DFT results

Compound  System  Functional  Remark  Shortest bond length Si-Si [Å]  Longest bond length Si-Si [Å]  Bond length Si-Hf (to the adsorbate) [Å]
Si(100)-(2×1), with one H on each dimer atom  surface Si atom (bonded to 3 Si, and to Hf of the adsorbate; 0.2 Å above the adsorbate-free surface's top heavy atom) beside the adsorbed product of the step Si-H* + Hf(NEtMe)4 → Si-Hf(NEtMe)3* + HNEtMe, coverage 0.85 per nm²  r2SCAN+rVV10  the product may have lower forms  2.37  2.43  2.80